Simulation summary

DyK$_3$O$_9$Os$_2$ [P$\bar{3}$m1] by r2SCAN => n(K 3p) per atom summed over filled states 5.9, potassium 3p band centre (filled states only, Fermi level at zero) -12.90 eV, n(Dy 5d) per atom summed over filled states 1.3, dysprosium 5d band centre (filled states only, Fermi level at zero) -3.95 eV, n(Os 5d) per atom summed over filled states 5.1, osmium 5d band centre (filled states only, Fermi level at zero) -5.50 eV
C28H34Cl4Cu2N4O2 [P1] by r2SCAN+rVV10 => splitting between the top valence band and the next same-spin band 0.31 eV, energy spacing ΔE between the α- and β-spin valence-band tops 0.03 eV
CIn$_2$NY$_4$ [P$\bar{3}$m1] by r2SCAN => L* value 73, a* coordinate in CIELAB color space 2, CIE b* 6, chroma (C*$_{ab}$) 7
La$_2$MgMnO$_8$Sr$_2$ [Pmm2] by r2SCAN+U => avg. Bader vol. (Sr) 15.9 Å3, avg. Bader vol. (La) 18.2 Å3, avg. Bader vol. (Mg) 4.3 Å3, avg. Bader vol. (Mn) 6.4 Å3, avg. Bader vol. (O) 13.3 Å3
BiLuO$_4$ [I4$_1$/a] by r2SCAN (remark: elastically unstable) => elastic stiffness C11 287 GPa, elastic stiffness C12 120 GPa, elastic stiffness C13 71.1 GPa, elastic stiffness C33 230 GPa, elastic stiffness C44 28.7 GPa, elastic stiffness C66 0.4 GPa
Ca2AuSn [P4/mmm] by r2SCAN => bare Drude plasma energy 4.46 eV, smallest principal value of unscreened ħω_p 3.43 eV, lowest plasmon energy 11.13 eV, localized surface plasmon resonance quality factor −ε$_1$/ε$_2$ at 633 nm 1.0, solar absorptivity of the opaque material 35 %, visible light transmittance of a 10 nm film 45 %
Ag$_6$In$_2$Mg$_3$ [C2/m] by r2SCAN => dip position in the reflection spectrum 720 nm, dip reflectivity R$_{dip}$ 63 %
B$_2$Co$_5$CuSc$_2$ [P4/mbm] by r2SCAN => density of states at the Fermi level 0.46 per eV per atom
AgF$_6$Nb [R$\bar{3}$] by r2SCAN => volume per atom 16.0 Å3/atom
CaLa$_4$Te$_5$ [I4/mmm] by HSE06 => calculated band gap 0.00 eV
Mn$_7$O$_{24}$P$_6$ [P$\bar{1}$] by r2SCAN+U => effective mass m$_n$* for electrons 4° away from the a axis 0.95 mₑ, effective mass of electrons at an angle of 17° to the normal of the ab plane 3.3 mₑ, electron effective mass at 2° from the normal to the ac plane 37 mₑ
AgCdKS$_2$ [P2/c] by r2SCAN+rVV10 => effective hole mass along a direction tilted 8° from the normal to the b–c plane 0.63 mₑ, effective mass of holes in the b direction 1.3 mₑ, hole effective mass at 8 degrees from the crystallographic c direction 2.3 mₑ
Cu7Mn11O24 [C2/m] by HSE06 => max. abs. magnetic moment per Mn atom (within atomic spheres) 3.43 μ_B, max. abs. magnetic moment per Cu atom (within atomic spheres) 0.74 μ_B, max. abs. magnetic moment per O atom (within atomic spheres) 0.15 μ_B
ClF$_6$K [R$\bar{3}$] by r2SCAN => elastic stiffness C11 35.6 GPa, elastic stiffness C12 12.4 GPa, elastic stiffness C13 9.2 GPa, elastic stiffness C33 47.6 GPa, elastic stiffness C44 8.1 GPa, elastic stiffness C14 2.6 GPa
Ag$_3$F$_6$La [P2$_1$/c] by r2SCAN => enthalpy of formation -2.40 eV atom⁻¹
RuScSi [Pnma] by r2SCAN => mean Bader effective charge Q$_B$ of Sc 1.58 e, mean Bader effective charge Q$_B$ of Ru -1.42 e, mean Bader effective charge Q$_B$ of Si -0.16 e
Cl$_6$MnPb$_2$ [P4$_2$/mnm] by HSE06 => max. abs. magnetic moment per Mn atom (within atomic spheres) 4.50 μ_B
LaIrAl [Pnma] by r2SCAN => electric field gradient V$_{zz}$ at La 5.94 ×10²¹ V/m², (V$_{xx}$ − V$_{yy}$)/V$_{zz}$ at the La site 0.38, magnitude of C$_Q$(La) 29.6 MHz, highest NQR transition frequency for La 6.25 MHz, electric field gradient V$_{zz}$ at Al -0.85 ×10²¹ V/m², (V$_{xx}$ − V$_{yy}$)/V$_{zz}$ at the Al site 0.37
Mg$_6$ScY$_2$ [P6/mmm] by r2SCAN => bare Drude plasma energy 4.26 eV, smallest principal value of unscreened ħω_p 3.69 eV, lowest plasmon energy 11.74 eV, localized surface plasmon resonance quality factor −ε$_1$/ε$_2$ at 633 nm 0.63, solar absorptivity of the opaque material 34 %, visible light transmittance of a 10 nm film 35 %
AgAsS$_2$ [C2/c] by r2SCAN => r2SCAN E$_g$ w/o SOC 1.80 eV; vs measured: AgAsS2 (phase not stated): band gap = 2.11 eV (295 K, indirect, polarization parallel to crystal axis, indirect absorption edge)
Ca$_2$CrNbO$_6$ [I4/m] by r2SCAN+U => band-gap shift per unit pressure -5.0 meV/GPa, calculated V(dE_g/dV) 0.89 eV, calculated dE_g^dir/d ln V -0.24 eV, log-log slope of magnetic moment versus volume 0.19, incompressibility K 180 GPa
AsMnO$_4$ [Cmmm] by r2SCAN+U => electron band mass 13.00 mₑ
AsCoHf [Pnma] by r2SCAN => absorption cross section per particle volume (C$_{abs}$/V) for a small sphere immersed in water, 400 to 700 nm 12 μm²/μm³, absorption cross section per particle volume (C$_{abs}$/V) for a small sphere immersed in water, 700 to 1350 nm 3.6 μm²/μm³
Y2ScCu6 [P6/mmm] by r2SCAN => PDOS(E$_F$) of yttrium 4d orbitals per eV per atom of Y 0.93, PDOS(E$_F$) of scandium 3d orbitals per eV per atom of Sc 1.02, PDOS(E$_F$) of copper 3d orbitals per eV per atom of Cu 0.078